Computed values

[r²SCAN] PbBaO₃ [Imma], (121) surface plane: ionization potential = 6.20 eV
[r²SCAN] PdNbTi₂ [P4/mmm], (103) surface plane: work function = 4.04 eV
[r²SCAN+rVV10] Hg₂CuBSe₄ [I-4]: density = 7.44 g/cm³, energy above competing phases = 38 meV/atom, cohesive energy = 3.04 eV/atom
[r²SCAN] Ta3W4 [I4/mmm]: volume = 16.6 Å³ per atom
[the study of adsorption in HSE06+D4 (starting from r²SCAN's structures)] Al2AsP [P-4m2], (112) surface (remark: at this coverage): adsorption energy of H by HSE06+D4 = 0.66 eV
[r²SCAN+U] Cu23SnO24 [P-1]: volume = 10.5 Å³ per atom
[the study of a defect (r²SCAN+rVV10, against HSE06's band edges)] 2H-WS₂ [P6₃/mmc], phosphorus-on-sulfur substitution (PS): defect's formation energy in mid-gap, under the growth that favours it = 0.49 eV
[r²SCAN+rVV10] cubic As₄O₆: shear modulus = 11 GPa, Young's modulus = 27 GPa [observed: As4O6 (amorphous): shear modulus = 4.5 GPa, Young's modulus = 11.9 GPa]
[r²SCAN+rVV10] AgIrSc₂ [Fm-3m], (211) surface plane: work function = 3.58 eV
[r²SCAN+U] MnLi₂TeO₆ [R3]: density = 5.17 g/cm³, energy above competing phases = 73 meV/atom
[r²SCAN] HfGeS [P4/nmm]: surface energy of the lowest termination of the easiest face = 0.51 J/m², work function of the lowest termination of the easiest face = 4.55 eV
[r²SCAN] SnK₂O₃ [Pnma]: density = 3.88 g/cm³, energy above competing phases = -22 meV/atom, cohesive energy = 4.03 eV/atom [observed: density = 3.83 g/cm³ (X-ray density, X-ray diffraction)]
[r²SCAN+rVV10] YCsI₄ [C2/c]: computed band gap = 3.38 eV
[r²SCAN] Ga₄RhSrGe₂ [P4/mmm]: net moment = 0.00 μB per atom
[r²SCAN+rVV10] VNa₂O₃ [C2/m]: density = 3.80 g/cm³, energy above competing phases = 56 meV/atom, cohesive energy = 4.96 eV/atom
[the study of a defect (r²SCAN+rVV10, against HSE06's band edges)] Ga₃CuAs₂Te₂ [P-4m2], hydrogen interstitial defect (Hᵢ): defect's formation energy in mid-gap, under the growth that favours it = 1.99 eV